DFT results

## Si3Ge:C (P-4m2, [C] = 3.8×10²⁰ cm⁻³, 1.04% of Si sites), ordered alloy, periodic array of neutral dopants, site beside 4 Si, at the undoped r2SCAN lattice, site symmetry -42m
r2SCAN results
remark: not checked against measurements; another form is close in energy, and other methods may prefer it
mean bond distance between the carbon atom and its first neighbours: 2.032 angstrom
deviation of the carbon position from the ideal site: 0.00 angstrom
average bond length of the replaced host atom before doping: 2.362 angstrom
average linear lattice expansion if the cell were free to relax: -0.308 %
fractional change in the c lattice constant if the supercell were relaxed: -0.296 %
eigenstrain perpendicular to the c axis: -0.313 %